DFT results

F atom transfer from adsorbed SiF2I to the Si-terminated C54-TiSi2(111) surface, leaving SiFI*
functional: rev-vdW-DF2
remark: not checked against measurements
reaction energy with each species adsorbed separately: 0.39 eV

bare W(110), reaction Si(nBu)(OH)3 → C4H11O3Si* + H* (by C-H scission; Si(nBu)(OH)3 = butyltrihydroxysilane), 1.13 nm² cell
functional: RPBE//r2SCAN+rVV10
remark: r2SCAN+rVV10 missed its lab check on barriers; crowded by its periodic images; the adsorbed molecule has a nearly broken bond
activation energy Ea referenced to the adsorbed state: 0.86 eV

pristine monoclinic ZrO2(-111), surface O atom (bonded to 2 Zr, and to C of the adsorbate; 0.1 Å above the adsorbate-free surface's top heavy atom) beside intact adsorbed Mo(CO)6, adsorption density 0.75 nm⁻²
functional: r2SCAN+rVV10
length of the shortest oxygen–zirconium bond: 2.14 angstrom
O-Zr bond length (max): 2.32 angstrom
bond length between surface O and adsorbate C: 1.32 angstrom

hydrogenated a-SiCN containing 21 atom % H (Si46N32C26H28 supercell), reaction Si-N + H2O → Si-OH + H-N of one molecule with one Si-N bond, at one 1.79 Å bond picked as typical, with the attacked Si bonded to 3 N and 1 C, and the leaving N to 3 Si at angles of 116° and 120° to the bond, in the product
functional: r2SCAN+rVV10
remark: the glass is a bond-switching model; the attacked bond doesn't fully break
interatomic distance from the attacked Si center to the leaving-group N: 2.06 angstrom
Si(attacked)–O(molecule) distance: 1.72 angstrom
separation between the incoming molecule's O and the transferred H: 3.27 angstrom
distance between the leaving N and the transferred H: 1.06 angstrom

cleavage of the In–Sb bond by aqueous OH⁻ in the InCl2(H2O)-SbH2 cluster model of InSb, 3 additional explicit water molecules, 1 M etchant, hydrolysis
functional: LC-ωPBE-D3(BJ)/SMD//B3LYP-D4
remark: this method missed its lab check; no saddle was found, so a constrained structure stands in for it; includes the metal's uptake of water; the metal may hold too few waters
Gibbs energy of the first transition state relative to the separated reactants (In-Sb breaks, 25 °C): 78.0 kJ/mol

amorphous ternary oxide containing gallium and zinc in a mole ratio of 1 to 2, O atom (bonded to 1 Ga and 3 Zn; 2.99 Å from the defect) at interstitial H (charge -1; as a hydroxyl; nearest metals Zn at 2.4 Å, Ga at 2.5 Å, Zn at 2.5 Å, Zn at 2.5 Å and Ga at 3.0 Å)
functional: LAK on r2SCAN geometries
remark: such values missed their lab check; a learned potential made the glass; metals trap two of the electrons, and in HSE06 such forms are almost never as stable as charge +1
C_Q (e²qQ/h) of ¹⁷O: -3.10 MHz

VAl10 in Fd-3m, no. 227
functional: RPBE//rev-vdW-DF2
remark: not checked against measurements
Gibbs free energy of formation at 200 °C (harmonic approximation): -0.080 eV/atom
Gibbs free energy of formation at 300 °C (harmonic approximation): -0.077 eV/atom
Gibbs free energy of formation at 400 °C (harmonic approximation): -0.075 eV/atom

B/P co-doped amorphous silica (3 B and 2 P per 14 Si, Si28B6P4O75 supercell), one He atom
functional: PBE0-D3(BJ) on r2SCAN+rVV10 geometries
remark: not checked against measurements; the glass is a bond-switching model
median percolation barrier for permeation through 5 glass cells, each measured from the free gas: 0.18 eV
median migration energy Em of 5 model cells (deepest site to the peak of the lowest-barrier path across the glass): 0.23 eV